Calculated properties

DFT-PBE predicts that the TaWMo (010) surface (space group Fmm2) (9.2 Å film) has a mean distance to the nearest neighbour of 2.735 Å, a distance between the film's outermost nuclei of 6.974 Å and a shortest distance between two atoms of 2.705 Å.
DFT-HSE06 gives MoSeTe (space group P3̄m1) (under +1.2% of biaxial strain in the (0001) plane (on the ordered crystal's own axes)) a calculated widest gap near the Fermi level of 0.855 eV and a calculated gap between filled and empty levels of 0.855 eV.
DFT-PBE predicts that the LiMgN (101) surface (space group P4₂/mmc) (11.5 Å film) (remark: doubtful: it includes the strain energy of another functional's geometry) has a surface energy of 0.66 J/m2.
WC gives InGaBi₂ (space group R3̄m) a calculated band gap of 0.00 eV.
rSCAN gives the zinc-blende GaAs (110) surface (10.2 Å film) (remark: doubtful: it includes the strain energy of another functional's geometry) a surface energy of 0.71 J/m2. Experimentally, it has a surface energy of 0.73 J/m² (single crystal, (110) face, indentation bend fracture).
AM05 predicts that CsRbKScH₆ (space group F4̄3m) has a mean electron effective mass of 0.82 m_e.
TPSS gives FePCl (space group Pmn2₁) a calculated widest gap near the Fermi level of 0.744 eV and a calculated gap between filled and empty levels of 0.744 eV.
PET-OMat-S (machine-learned potential) gives Ti₂TaNi₃Ge₃ (space group Amm2) a bulk modulus of 163 GPa.